At the HSE06 level, Cr on Ga's site in zinc-blende GaP (space group F-43m) (charge 0, spin 3/2, about C3v symmetry, nucleus: Ga with 4 P at 2.35 to 2.36 Å, 3.96 Å from the atom with the most spin, mean of 3 alike) (remark: the isotropic part lacks core polarization) shows a ⁶⁹Ga isotropic hyperfine coupling of 38.2 MHz and a dipolar hyperfine coupling T(⁶⁹Ga) (A∥ = A_iso + 2T) of 2.03 MHz.